r2SCAN predicts that hafnium substituting for zinc together with added hydrogen near the amorphous HfO2/amorphous InGaZn4O7 interface (2.1 Å into the a-InGaZn4O7 from interface 1) (remark: one site in one model; binding against interstitial H probably comes from the glass's unlike sites, not an attraction; not checked against measurements) has a binding energy (positive if bound) relative to interstitial H 5.8 Å into the amorphous InGaZn4O7 (Fermi level at mid-gap of amorphous InGaZn4O7) of 0.57 eV.